Calculated properties

MACE-MPA-0 (machine-learned potential) gives Sc4SnTe3 (Pm-3m) a longitudinal wave speed c_L in a polycrystal of 4.325 km s⁻¹, a S-wave velocity of the polycrystalline material of 2.493 km s⁻¹ and a Debye temperature from elastic constants of 279.9 K.